Crystal & Space group & System & Functional & Energy of the highest-frequency phonon mode [meV] \\
\hline
Au1 Pd1 Pt1 Ti1 & No. 119 & - & PBEsol+SOC & 31 \\
In8 Ir1 La2 & No. 123 & - & PBEsol+SOC & 22 \\
Au4 Sc1 & No. 87 & - & PBEsol+SOC & 29 \\
Ag2 Al5 Sr1 & No. 71 & - & r2SCAN meta-GGA & 46 \\
Mo3B2 & P4/mbm & - & r2SCAN meta-GGA & 78 \\
Zr3NiO & Cmcm & - & r2SCAN meta-GGA & 52 \\
α-quartz silicon(IV) oxide & - & conduction electrons & PBEsol on HSE06 bands & 155 \\
Bi3 Se4 & No. 166 & - & PBEsol+SOC & 19 \\
C1 Ga1 Nb3 & No. 63 & - & r2SCAN meta-GGA & 84 \\
O1 Sc3 Zn1 & No. 221 & - & r2SCAN meta-GGA & 63 \\
LaRhGe2 & Cmcm & - & r2SCAN meta-GGA & 31 \\
C4 Ti3 V1 & No. 65 & - & r2SCAN meta-GGA & 95 \\